Calculated properties

| crystal | system | theory | remark | BE of occupied level 16 (levels counted from the highest, degeneracies grouped) [eV] | BE of occupied level 17 (levels counted from the highest, degeneracies grouped) [eV] | BE of occupied level 18 (levels counted from the highest, degeneracies grouped) [eV] | BE of occupied level 19 (levels counted from the highest, degeneracies grouped) [eV] | BE of occupied level 20 (levels counted from the highest, degeneracies grouped) [eV] | BE of occupied level 21 (levels counted from the highest, degeneracies grouped) [eV] |
|---|---|---|---|---|---|---|---|---|---|
| gaseous SiCl4(NHMe2) | name: tetrachloro(dimethylamine)silicon | G0W0@ωB97X-D3(BJ)//ωB97X-D3(BJ) | not checked against measurements | 22.5 | 24.0 | 24.0 | 25.1 | 26.1 | 30.1 |